| compound | space group | theory | result |
|---|---|---|---|
| LiInBr4 | C2/m | r2SCAN+rVV10 | exfoliation energy per unit area 11.7 meV/Å^2; per-atom exfoliation energy 51 meV atom⁻¹; monolayer IP 7.54 eV; monolayer electron affinity χ 4.45 eV |
| SnSiS3 | P21/c | r2SCAN+rVV10 | exfoliation energy per unit area 18.3 meV/Å^2; per-atom exfoliation energy 63 meV atom⁻¹; monolayer IP 5.97 eV |
| TeSe2 | P-3m1 | r2SCAN+rVV10 | exfoliation energy per unit area 20.6 meV/Å^2; per-atom exfoliation energy 92 meV atom⁻¹; monolayer IP 5.73 eV |
| Ba6PN | C2/m | r2SCAN+rVV10 | exfoliation energy per unit area 38.7 meV/Å^2; per-atom exfoliation energy 255 meV atom⁻¹; monolayer DOS at EF 0.46 per eV per atom; monolayer work function 2.45 eV; net magnetisation M of the isolated layer 1.93 μB per formula unit |
| HfTeSe | C2/m | r2SCAN+rVV10 | exfoliation energy per unit area 18.7 meV/Å^2; per-atom exfoliation energy 81 meV atom⁻¹; monolayer IP 5.05 eV |
| MnIn2Se2S2 | R3m | r2SCAN+rVV10 | exfoliation energy per unit area 33.6 meV/Å^2; per-atom exfoliation energy 66 meV atom⁻¹; exfoliation energy from a more stable stacking 35.8 meV/Å^2; monolayer DOS at EF 0.23 per eV per atom; monolayer band overlap 0.31 eV |
| Pt2TeS6 | P-31m | r2SCAN+rVV10 | exfoliation energy per unit area 18.3 meV/Å^2; per-atom exfoliation energy 68 meV atom⁻¹; exfoliation energy from a more stable stacking 20.2 meV/Å^2 |
| PtRhSe4 | P2/m | r2SCAN+rVV10 | exfoliation energy per unit area 46.0 meV/Å^2; per-atom exfoliation energy 182 meV atom⁻¹; monolayer DOS at EF 0.94 per eV per atom; monolayer work function 5.82 eV; net magnetisation M of the isolated layer 0.33 μB per formula unit |
| NbIrTe4 | Pmn21 | r2SCAN+rVV10 | exfoliation energy per unit area 23.5 meV/Å^2; per-atom exfoliation energy 94 meV atom⁻¹; monolayer work function 4.65 eV; layer thickness between outermost atomic planes 4.01 Å; bulk interlayer spacing 6.67 Å |
| NbSiSe | P4/nmm | r2SCAN+rVV10 | exfoliation energy per unit area 27.2 meV/Å^2; per-atom exfoliation energy 53 meV atom⁻¹; monolayer DOS at EF 0.35 per eV per atom; monolayer work function 4.64 eV; layer thickness between outermost atomic planes 6.44 Å |
| YSeI | Pmmn | r2SCAN+rVV10 | exfoliation energy per unit area 12.2 meV/Å^2; per-atom exfoliation energy 48 meV atom⁻¹; monolayer IP 6.64 eV; monolayer electron affinity χ 3.86 eV |
| Cd2ICl3 | C2/m | r2SCAN+rVV10 | exfoliation energy per unit area 10.4 meV/Å^2; per-atom exfoliation energy 46 meV atom⁻¹; monolayer IP 6.79 eV; monolayer electron affinity χ 3.42 eV |
| Pb2SnAt6 | C2/m | r2SCAN+rVV10 | exfoliation energy per unit area 13.6 meV/Å^2; per-atom exfoliation energy 82 meV atom⁻¹; monolayer IP 5.73 eV |
| Mg(BF4)2 | C2/m | r2SCAN+rVV10 | exfoliation energy per unit area 17.6 meV/Å^2; per-atom exfoliation energy 36 meV atom⁻¹; exfoliation energy E_exf with the layer frozen at its bulk geometry 23.7 meV/Å^2; monolayer IP 11.16 eV |
| PtOF2 | Pca21 | r2SCAN+rVV10 | exfoliation energy per unit area 20.6 meV/Å^2; per-atom exfoliation energy 31 meV atom⁻¹; exfoliation energy from a more stable stacking 21.0 meV/Å^2; monolayer IP 9.30 eV |
| Y(NO3)3 | P21/c | r2SCAN+rVV10 | exfoliation energy per unit area 15.2 meV/Å^2; per-atom exfoliation energy 17 meV atom⁻¹; monolayer IP 8.62 eV; monolayer electron affinity χ 4.69 eV; layer thickness between outermost atomic planes 9.58 Å |